Computed values

r²SCAN+D3(BJ) gives monoclinic PbCdI4 in C2/m an atomic volume of 40 Å3/atom.